{"formula": "Zn3In2O6", "sg": "P3m1", "xc": "PBEsol+D4", "volume [Å³/atom]": 12.6}
{"formula": "H2CdO2", "case": "2D slab, biaxial strain ε∥ = +2%", "xc": "HSE06@PBE", "electron affinity (EA) [eV]": 1.91}
{"formula": "Sc3Ti2N3O4", "sg": "I-4m2", "xc": "SevenNet-0 (machine-learned potential)", "volume [Å³/atom]": 11.5}
{"formula": "CoNi2Al3", "sg": "P4/mmm", "case": "under biaxial strain of -1% in the (001) plane", "xc": "DFT (r2SCAN)", "net magnetic moment μ [μB/atom]": 0.09}